| formula | symmetry | case | method | remark | result |
|---|---|---|---|---|---|
| Mg2CdSnZn4O8 | P1, triclinic | - | PBE | - | reciprocal of the direction-averaged inverse hole effective mass 1.762 m₀ |
| La2HfZrO7 | Imma, orthorhombic | - | revPBE | doubtful | reciprocal of the direction-averaged inverse hole effective mass 0.793 m₀ |
| SnGe7Se5S3 | Pm | - | LDA | - | reciprocal of the direction-averaged inverse hole effective mass 0.366 m₀ |
| Bi3YLu2O9 | P31m | - | PBE | - | reciprocal of the direction-averaged inverse hole effective mass 0.556 m₀ |
| scandium orthoaluminate | R3c, rhombohedral | - | AM05 | - | reciprocal of the direction-averaged inverse hole effective mass 1.095 m₀ |
| rhombohedral tungsten(IV) sulfide | - | sheet, 3 layers | PBEsol | - | reciprocal of the direction-averaged inverse hole effective mass 0.794 m₀ |
| Cu3VSeS3 | R3m, rhombohedral | - | PBE | - | reciprocal of the direction-averaged inverse hole effective mass 0.702 m₀; VRH shear modulus G 24.12 GPa; VRH Young's modulus 60.35 GPa; Γ-point frequency of the computational cell's topmost phonon branch 430.6 cm-1; energy relative to the composition-weighted average of Cu3VS4 and Cu3VSe4 in their P-43m forms -1.643 meV atom⁻¹; Poisson's ratio (Voigt–Reuss–Hill average) 0.251 |
| KNa3In4Te8 | P422, tetragonal | - | PBEsol | - | reciprocal of the direction-averaged inverse hole effective mass 0.480 m₀; energy relative to the composition-weighted average of KInTe2 and NaInTe2 in their I4/mcm forms 2.706 meV atom⁻¹ |